According to LDA, the (110) surface of half-Heusler ScAuSn (F-43m) (4.6 Å film) has an EA of 3.72 eV.